DFT results

PBEsol gives the (0001) facet of ilmenite-type lithium metaniobate (space group R3̄, rhombohedral) (9.5 Å slab) an ionization potential of 6.78 eV.

PBE+D4 predicts that the (0 1 0) facet of In₃Al₂NAs₄ (space group R3m, rhombohedral) (4.0 Å slab) has an ionization potential of 5.41 eV.